First-principles data

Mg2Zn2SnPbO8 (space group C2/m)
functional: SevenNet-l3i5 (machine-learned potential)
remark: without LO-TO splitting
highest zone-center phonon: 581 cm⁻¹

KLiBeTe2 (space group P3m1)
functional: HSE06
remark: without LO-TO splitting
highest zone-center phonon: 474 cm⁻¹